First-principles data

With SevenNet-0 (machine-learned potential), we obtain for TaAu3Al2 (space group P4/mmm) a Voigt–Reuss–Hill shear modulus of 6.90 GPa, a Young's modulus (Voigt–Reuss–Hill average) of 20.35 GPa, an elastic stiffness constant C11 of 137.6 GPa, an elastic stiffness constant C12 of 126.8 GPa, an elastic stiffness constant C13 of 126.9 GPa and an elastic stiffness constant C33 of 161.8 GPa.

Calculations on rhombohedral In2Ga2AlN5 (space group R3m, #160) with PET-MAD-S 1.6 (machine-learned potential) yield a Voigt–Reuss–Hill shear modulus of 81.26 GPa, a Young's modulus (Voigt–Reuss–Hill average) of 209.9 GPa, an elastic stiffness constant C11 of 294.8 GPa, an elastic stiffness constant C12 of 106.0 GPa, an elastic stiffness constant C13 of 87.38 GPa and an elastic stiffness constant C33 of 362.2 GPa.

Calculations on orthorhombic ScAt3 (space group Cmcm, #63) with PET-MAD-S 1.6+D3(BJ) (machine-learned potential) (remark: doubtful: it relaxed to a cell whose proportions differ from the given one's by over 8%) yield a Voigt–Reuss–Hill shear modulus of 11.72 GPa, a Young's modulus (Voigt–Reuss–Hill average) of 29.86 GPa and a Poisson's ratio (Voigt–Reuss–Hill average) of 0.274.

Calculations on cubic NbW2Mo (space group Fm-3m, #225) with PET-MAD-S 1.6 (machine-learned potential) yield a Voigt–Reuss–Hill shear modulus of 78.89 GPa, a Young's modulus (Voigt–Reuss–Hill average) of 207.7 GPa, an elastic stiffness constant C11 of 303.4 GPa, an elastic stiffness constant C12 of 131.3 GPa, an elastic stiffness constant C44 of 74.45 GPa and a Poisson's ratio (Voigt–Reuss–Hill average) of 0.317.

Calculations on trigonal Cd5ZnS5Se (space group P3m1, #156) with PET-MAD-S 1.6 (machine-learned potential) yield a Voigt–Reuss–Hill shear modulus of 16.92 GPa, a Young's modulus (Voigt–Reuss–Hill average) of 46.45 GPa, an elastic stiffness constant C11 of 83.88 GPa, an elastic stiffness constant C12 of 50.80 GPa, an elastic stiffness constant C13 of 44.69 GPa and an elastic stiffness constant C33 of 97.94 GPa.

Calculations on SnSi3O8 (space group Cmmm) with PET-OMAD-S (machine-learned potential) yield a Voigt–Reuss–Hill shear modulus of 160.2 GPa, a Young's modulus (Voigt–Reuss–Hill average) of 397.9 GPa, a Poisson's ratio (Voigt–Reuss–Hill average) of 0.242, a longitudinal sound speed in the polycrystalline material of 9.549 km s⁻¹, a shear sound speed (polycrystalline) of 5.571 km s⁻¹ and a Debye temperature from elastic constants of 888.6 K.

With PET-OMat-S (machine-learned potential), we obtain for tetragonal TaNiTi2 (space group P4/mmm, #123) a Voigt–Reuss–Hill shear modulus of 51.02 GPa, a Young's modulus (Voigt–Reuss–Hill average) of 137.5 GPa, an elastic stiffness constant C11 of 223.8 GPa, an elastic stiffness constant C12 of 98.79 GPa, an elastic stiffness constant C13 of 132.6 GPa and an elastic stiffness constant C33 of 177.8 GPa.

With GFN1-xTB (tight binding), we obtain for rhombohedral Ga2Al2P3Sb (space group R3m, #160) a Voigt–Reuss–Hill shear modulus of 30.51 GPa, a Young's modulus (Voigt–Reuss–Hill average) of 79.71 GPa, an elastic stiffness constant C11 of 113.4 GPa, an elastic stiffness constant C12 of 51.20 GPa, an elastic stiffness constant C13 of 39.03 GPa and an elastic stiffness constant C33 of 132.3 GPa.